ωB97X-D3(BJ) predicts that gaseous GaF3(C2H4)⁻ (doublet, rearranged, anion of: (ethylene)trifluorogallium) has a shortest Ga–F distance of 1.812 Å and a shortest Ga–C distance of 2.017 Å.
ωB97X-D3(BJ) predicts that gaseous GaF3(PMe3)⁺ (doublet, in loosely held pieces, cation of: trifluoro(trimethylphosphine)gallium) has a shortest Ga–F distance of 1.707 Å and a Ga-P internuclear distance of 3.613 Å.